Computed values

| Crystal | Space group | Functional | Remark | Result |
|---|---|---|---|---|
| CuAg2SiS4 | I-4 | SevenNet-l3i5 (machine-learned potential) | - | elastic stiffness coefficient c44 17.65 GPa; VRH Poisson's ratio 0.405; polycrystalline longitudinal sound velocity 4.382 km s⁻¹; transverse wave speed cT in a polycrystalline solid 1.753 km s⁻¹; elastic Debye temperature θD 215.9 K |
| CrYF6 | R-3 | PET-OMat-S (machine-learned potential) | - | elastic stiffness coefficient c44 72.66 GPa; VRH Poisson's ratio 0.286; polycrystalline longitudinal sound velocity 6.389 km s⁻¹; transverse wave speed cT in a polycrystalline solid 3.496 km s⁻¹; elastic Debye temperature θD 446.7 K |
| IrRbSe2 | R3m | SevenNet-l3i5 (machine-learned potential) | - | elastic stiffness coefficient c44 19.44 GPa; VRH Poisson's ratio 0.320; polycrystalline longitudinal sound velocity 3.540 km s⁻¹; transverse wave speed cT in a polycrystalline solid 1.820 km s⁻¹; elastic Debye temperature θD 207.1 K |
| HfPdCuIn | F-43m | DFT (r2SCAN) | - | elastic stiffness coefficient c44 78.32 GPa; VRH Poisson's ratio 0.368; polycrystalline longitudinal sound velocity 4.284 km s⁻¹; transverse wave speed cT in a polycrystalline solid 1.958 km s⁻¹; elastic Debye temperature θD 256.5 K |
| Cu2Pt3 | R-3m | hybrid DFT (HSE06) | - | elastic stiffness coefficient c44 47.90 GPa; VRH Poisson's ratio 0.339; polycrystalline longitudinal sound velocity 4.357 km s⁻¹; transverse wave speed cT in a polycrystalline solid 2.149 km s⁻¹; elastic Debye temperature θD 297.9 K |
| ordered Cs0.5Rb0.5CaP | P4mm | PET-OMat-S (machine-learned potential) | - | elastic stiffness coefficient c44 5.94 GPa; VRH Poisson's ratio 0.290; polycrystalline longitudinal sound velocity 3.547 km s⁻¹; transverse wave speed cT in a polycrystalline solid 1.928 km s⁻¹; elastic Debye temperature θD 196.7 K |
| Mg2NiAu | Fm-3m | hybrid DFT (HSE06) | - | elastic stiffness coefficient c44 62.24 GPa; VRH Poisson's ratio 0.369 |
| ZnMg2Ba3 | P4/mmm | PET-OMAD-S (machine-learned potential) | - | elastic stiffness coefficient c44 16.43 GPa; VRH Poisson's ratio 0.234; polycrystalline longitudinal sound velocity 2.943 km s⁻¹; transverse wave speed cT in a polycrystalline solid 1.733 km s⁻¹; elastic Debye temperature θD 172.4 K |
| ordered Cd0.6Mg0.4S0.2Te0.8 | R3m | PET-OMAD-S (machine-learned potential) | - | elastic stiffness coefficient c44 10.98 GPa; VRH Poisson's ratio 0.357; polycrystalline longitudinal sound velocity 3.438 km s⁻¹; transverse wave speed cT in a polycrystalline solid 1.620 km s⁻¹; elastic Debye temperature θD 171.5 K |
| Zn2TaTi3 | P-3m1 | PET-MAD-S 1.6 (machine-learned potential) | - | elastic stiffness coefficient c44 43.27 GPa; VRH Poisson's ratio 0.328; polycrystalline longitudinal sound velocity 4.767 km s⁻¹; transverse wave speed cT in a polycrystalline solid 2.412 km s⁻¹; elastic Debye temperature θD 319.9 K |
| AlLu | Pm-3m | DFT-PBEsol | - | elastic stiffness coefficient c44 80.23 GPa; VRH Poisson's ratio 0.269 |
| ZnHgCd4Te6 | P3m1 | Stillinger-Weber (force field) | - | elastic stiffness coefficient c44 16.40 GPa; VRH Poisson's ratio 0.314; polycrystalline longitudinal sound velocity 3.351 km s⁻¹; transverse wave speed cT in a polycrystalline solid 1.746 km s⁻¹; elastic Debye temperature θD 181.5 K |
| PtCuAg2 | P4mm | MACE-MPA-0 (machine-learned potential) | - | elastic stiffness coefficient c44 56.84 GPa; VRH Poisson's ratio 0.340; polycrystalline longitudinal sound velocity 3.710 km s⁻¹; transverse wave speed cT in a polycrystalline solid 1.825 km s⁻¹; elastic Debye temperature θD 242.9 K |
| ZnPbS2 | R-3m | DFT-PBEsol | - | elastic stiffness coefficient c44 31.47 GPa; VRH Poisson's ratio 0.360; polycrystalline longitudinal sound velocity 3.959 km s⁻¹; transverse wave speed cT in a polycrystalline solid 1.851 km s⁻¹; elastic Debye temperature θD 227.3 K |
| ordered TiPtSn0.5Si0.5 | R3m | PET-OMat-S (machine-learned potential) | - | elastic stiffness coefficient c44 59.24 GPa; VRH Poisson's ratio 0.313; polycrystalline longitudinal sound velocity 4.950 km s⁻¹; transverse wave speed cT in a polycrystalline solid 2.582 km s⁻¹; elastic Debye temperature θD 324.5 K |
| V3Hf3C2N4 | P3m1 | MACE-MPA-0 (machine-learned potential) | - | elastic stiffness coefficient c44 136.6 GPa; VRH Poisson's ratio 0.277; polycrystalline longitudinal sound velocity 6.454 km s⁻¹; transverse wave speed cT in a polycrystalline solid 3.584 km s⁻¹; elastic Debye temperature θD 544.0 K |
| ZnNaK2F6 | I4/m | PET-MAD-S 1.6 (machine-learned potential) | doubtful | elastic stiffness coefficient c44 19.35 GPa; VRH Poisson's ratio 0.288; polycrystalline longitudinal sound velocity 4.912 km s⁻¹; transverse wave speed cT in a polycrystalline solid 2.679 km s⁻¹; elastic Debye temperature θD 369.8 K |
| ordered AgGe0.5Sn0.5 | P4/mmm | MACE-MPA-0 (machine-learned potential) | - | elastic stiffness coefficient c44 4.34 GPa; VRH Poisson's ratio 0.439; polycrystalline longitudinal sound velocity 2.944 km s⁻¹; transverse wave speed cT in a polycrystalline solid 0.970 km s⁻¹; elastic Debye temperature θD 119.8 K |
| Co2AgAl3 | P4/mmm | PET-OMat-S (machine-learned potential) | - | elastic stiffness coefficient c44 71.83 GPa; VRH Poisson's ratio 0.288; polycrystalline longitudinal sound velocity 5.795 km s⁻¹; transverse wave speed cT in a polycrystalline solid 3.163 km s⁻¹; elastic Debye temperature θD 443.7 K |
| CuMoTi2 | Fm-3m | DFT-PBEsol | - | elastic stiffness coefficient c44 78.49 GPa; intraband plasma frequency ωp (isotropic average) 4.655 eV; directionally averaged resistivity–mean free path product 9.014 10⁻¹⁶ Ω m²; VRH Poisson's ratio 0.326; polycrystalline longitudinal sound velocity 5.965 km s⁻¹; transverse wave speed cT in a polycrystalline solid 3.030 km s⁻¹ |
| Cs2SiH6 | Fm-3m | AM05 | - | elastic stiffness coefficient c44 8.63 GPa; VRH Poisson's ratio 0.253; polycrystalline longitudinal sound velocity 2.878 km s⁻¹; transverse wave speed cT in a polycrystalline solid 1.655 km s⁻¹; elastic Debye temperature θD 213.2 K |
| ordered Ga0.8In0.2As | I-4m2 | GFN1-xTB (tight binding) | - | elastic stiffness coefficient c44 29.71 GPa; VRH Poisson's ratio 0.311; Vickers hardness HV from an empirical formula 3.855 GPa; polycrystalline longitudinal sound velocity 4.208 km s⁻¹; transverse wave speed cT in a polycrystalline solid 2.203 km s⁻¹; elastic Debye temperature θD 253.4 K |
| GaAu2Sc | Fm-3m | DFT-PBEsol | - | elastic stiffness coefficient c44 34.10 GPa; intraband plasma frequency ωp (isotropic average) 6.301 eV; directionally averaged resistivity–mean free path product 10.32 10⁻¹⁶ Ω m²; VRH Poisson's ratio 0.440 |
| Au8Cr | I4/mmm | MACE-MPA-0 (machine-learned potential) | - | elastic stiffness coefficient c44 33.71 GPa; VRH Poisson's ratio 0.415; polycrystalline longitudinal sound velocity 3.158 km s⁻¹; transverse wave speed cT in a polycrystalline solid 1.202 km s⁻¹; elastic Debye temperature θD 155.2 K |